When an O atom (bonded to 3 In at 2.07 to 2.15 Å) in amorphous In-Ga-Zn-O (In:Ga:Zn = 10:1:1) (pristine structure from quench run 7) is calculated with HSE06 on r2SCAN geometries (remark: such values missed their lab check; a learned potential made the glass), the nuclear quadrupole coupling constant C_Q of ¹⁷O is 5.91 MHz. When an O atom (bonded to 1 In and 2 Ga; 3.48 Å from the defect) at interstitial H (charge -1; as a hydroxyl; nearest metals Ga at 2.4 Å, In at 2.7 Å, Ga at 3.0 Å, Ga at 3.3 Å and Ga at 3.4 Å) in amorphous In-Ga-Zn-O (In:Ga:Zn = 1:4:1) is calculated with HSE06 on r2SCAN geometries (remark: such values missed their lab check; a learned potential made the glass; metals trap two of the electrons, and in HSE06 such forms are almost never as stable as charge +1; includes a lasting rearrangement of the glass), the nuclear quadrupole coupling constant C_Q of ¹⁷O is 6.09 MHz. When an O atom (bonded to 1 In, 1 Ga and 1 Zn; 3.64 Å from the defect) at interstitial H (charge -1; as a hydroxyl; nearest metals Ga at 2.4 Å, Ga at 2.5 Å, In at 2.6 Å, Ga at 2.8 Å and In at 3.2 Å) in amorphous In-Ga-Zn oxide (In:Ga:Zn = 2:3:1) is calculated with r²SCAN (remark: such values missed their lab check; a learned potential made the glass; the structure isn't a minimum in HSE06; metals trap two of the electrons, and in HSE06 such forms are almost never as stable as charge +1), the nuclear quadrupole coupling constant C_Q of ¹⁷O is 5.45 MHz and the asymmetry parameter of the nuclear quadrupole interaction is 0.26. We ran HSE06 on r2SCAN geometries on an O atom (bonded to 1 In and 2 Ga at 1.84 to 2.26 Å) in amorphous In-Ga-Zn oxide (In:Ga:Zn = 1:2:1) (defect-free, quenched sample 5) (remark: such values missed their lab check; a learned potential made the glass) and found that its nuclear quadrupole coupling constant C_Q of ¹⁷O is 6.29 MHz. When an O atom (bonded to 3 In; to 4 In without the defect; 3.67 Å from the defect) at interstitial H (charge -1; as a hydroxyl; nearest metals Ga at 2.4 Å, In at 2.7 Å, In at 2.7 Å, In at 2.9 Å and In at 3.1 Å) in amorphous In-Ga-Zn-O (In:Ga:Zn = 4:1:1) is calculated with r²SCAN (remark: such values missed their lab check; a learned potential made the glass; metals trap two of the electrons, and in HSE06 such forms are almost never as stable as charge +1; includes a lasting rearrangement of the glass), the nuclear quadrupole coupling constant C_Q of ¹⁷O is 3.54 MHz and the asymmetry parameter of the nuclear quadrupole interaction is 0.07. We ran r²SCAN on an O atom (bonded to 2 In and 1 Ga; 3.91 Å from the defect) at interstitial H (charge +1; as a hydroxyl; nearest metals Ga at 2.4 Å, Ga at 2.4 Å, Ga at 2.4 Å, In at 2.8 Å and In at 2.9 Å) in amorphous InGaO_x (In/Ga = 2/1) (remark: such values missed their lab check; a learned potential made the glass) and found that its nuclear quadrupole coupling constant C_Q of ¹⁷O is 5.30 MHz and its asymmetry parameter of the nuclear quadrupole interaction is 0.68. We ran LAK on r2SCAN geometries on an O atom (bonded to 2 Ga and 1 Zn; 3.07 Å from the defect) at an O vacancy (charge 0; the missing O was bonded to 2 Ga and 1 Zn; nearest metals Ga at 1.2 Å, Ga at 1.7 Å, Zn at 2.7 Å, Ga at 3.1 Å and Zn at 3.3 Å) in amorphous GaZnO_x (Ga/Zn = 1/1) (remark: such values missed their lab check; a learned potential made the glass) and found that its nuclear quadrupole coupling constant C_Q of ¹⁷O is 4.42 MHz. We ran HSE06 on r2SCAN geometries on an O atom (bonded to 1 Ga and 2 Zn at 1.84 to 1.90 Å) in amorphous GaZnO_x (Ga/Zn = 1/2) (pristine structure from quench run 5) (remark: such values missed their lab check; a learned potential made the glass) and found that its nuclear quadrupole coupling constant C_Q of ¹⁷O is 4.03 MHz. We ran HSE06 on r2SCAN geometries on an O atom (bonded to 3 In and 1 Zn; 3.43 Å from the defect) at interstitial H (charge -1; as a hydroxyl; nearest metals Ga at 2.3 Å, In at 2.5 Å, Ga at 2.5 Å, In at 2.6 Å and In at 2.9 Å) in amorphous In-Ga-Zn-O (In:Ga:Zn = 3:2:1) (remark: such values missed their lab check; a learned potential made the glass; metals trap two of the electrons, and in HSE06 such forms are almost never as stable as charge +1; includes a lasting rearrangement of the glass) and found that its nuclear quadrupole coupling constant C_Q of ¹⁷O is 3.08 MHz. When an O atom (bonded to 4 In; 2.63 Å from the defect) at an O vacancy holding two H (charge 0; as two H on metals; the missing O was bonded to 3 In; nearest metals In at 1.8 Å, In at 2.2 Å, In at 2.3 Å, In at 3.1 Å and In at 3.3 Å) in amorphous InZnO_x (In/Zn = 5/1) is calculated with r²SCAN (remark: such values missed their lab check; a learned potential made the glass; includes a lasting rearrangement of the glass), the nuclear quadrupole coupling constant C_Q of ¹⁷O is 1.99 MHz and the asymmetry parameter of the nuclear quadrupole interaction is 0.46. We ran r²SCAN on an O atom (bonded to 2 Ga and 1 Zn at 1.80 to 2.15 Å) in amorphous Ga-Zn oxide (Ga:Zn = 5:1) (defect-free, quenched sample 6) (remark: such values missed their lab check; a learned potential made the glass) and found that its nuclear quadrupole coupling constant C_Q of ¹⁷O is 5.72 MHz and its asymmetry parameter of the nuclear quadrupole interaction is 0.68. We ran LAK on r2SCAN geometries on an O atom (bonded to 3 In; 2.98 Å from the defect) at interstitial H (charge +1; as a hydroxyl; nearest metals Zn at 2.4 Å, Zn at 2.5 Å, In at 2.6 Å, In at 2.7 Å and In at 2.7 Å) in amorphous InZnO_x (In/Zn = 1/3) (remark: such values missed their lab check; a learned potential made the glass) and found that its nuclear quadrupole coupling constant C_Q of ¹⁷O is 4.31 MHz. When an O atom (bonded to 1 In and 2 Ga; 3.74 Å from the defect) at interstitial H (charge +1; as a hydroxyl; nearest metals In at 2.6 Å, In at 2.6 Å, In at 3.0 Å, In at 3.4 Å and In at 3.4 Å) in amorphous InGaO_x (In/Ga = 1/1) is calculated with HSE06 on r2SCAN geometries (remark: such values missed their lab check; a learned potential made the glass), the nuclear quadrupole coupling constant C_Q of ¹⁷O is 5.25 MHz. We ran LAK on r2SCAN geometries on an O atom (bonded to 3 In and 1 Ga; 2.95 Å from the defect) at interstitial H (charge +1; as a hydroxyl; nearest metals Ga at 2.2 Å, In at 2.6 Å, In at 2.6 Å, In at 2.7 Å and In at 2.7 Å) in amorphous InGaO_x (In/Ga = 3/1) (remark: such values missed their lab check; a learned potential made the glass) and found that its nuclear quadrupole coupling constant C_Q of ¹⁷O is 2.95 MHz. We ran r²SCAN on an O atom (bonded to 3 Ga at 1.83 to 1.98 Å) in amorphous In-Ga oxide (In:Ga = 1:5) (defect-free, quenched sample 3) (remark: such values missed their lab check; a learned potential made the glass) and found that its nuclear quadrupole coupling constant C_Q of ¹⁷O is 4.69 MHz and its asymmetry parameter of the nuclear quadrupole interaction is 0.62. We ran r²SCAN on an O atom (bonded to 3 In and 1 Zn at 1.90 to 2.28 Å) in amorphous InZnO_x (In/Zn = 1/1) (pristine structure from quench run 5) (remark: such values missed their lab check; a learned potential made the glass) and found that its nuclear quadrupole coupling constant C_Q of ¹⁷O is -2.12 MHz and its asymmetry parameter of the nuclear quadrupole interaction is 0.72.